When the neutral gold vacancy (VAu) in intermetallic Pd$_{2}$AuIn [P4/mmm, no. 123] (32-atom host supercell, chemical potentials taken from the elemental phases) is calculated with r²SCAN+SOC (remark: doubtful: it includes the strain energy of another functional's geometry), the formation energy is 1.3 eV. When a neutral native niobium interstitial (Nb$_{i}$) in NbSeBr$_{3}$ [P2/c, no. 13] (40-atom host supercell, chemical potentials taken from the elemental phases) is calculated with rVV10, the formation energy is 0.7 eV. We ran r2SCAN meta-GGA on a neutral N vacancy (site 5 of 8) in Sc3In3Ga2N8 [Cm] (48-atom cell, from the pure elements) and found that its formation energy is 2.7 eV. When a neutral Zn vacancy in Zr3AgZn2 [P4/mmm] (24-atom cell, from the pure elements) is calculated with BEEF-vdW (remark: doubtful: it includes the strain energy of another functional's geometry), the formation energy is 1.7 eV.